Q: What does r2SCAN+rVV10 give for AlCl3 on Cl-terminated Ge(111), all top-layer Ge dangling bonds capped by Cl (not dissociated, surface concentration 0.80E14 cm-2)?
A: The shortest bond from adsorbate Al to surface Cl is 2.68 Å and the largest change in Al-Cl bond length on adsorption is 0.017 Å.

Q: What does r2SCAN+rVV10 give for AlMe3 adsorbed on GaN(0001), with three Cl for every four top Ga atoms (not dissociated, surface concentration 0.95E14 cm-2) (remark: the slab has an unscreened polarization field; at best metastable, as a reacted form is lower in r2SCAN+rVV10; a bond of the surface opens)?
A: The shortest bond from adsorbate Al to surface Cl is 2.34 Å, the shortest bond from adsorbate C to surface Ga is 1.99 Å, the largest change in Al-C bond length on adsorption is 0.300 Å and the largest change in C-H bond length on adsorption is -0.010 Å.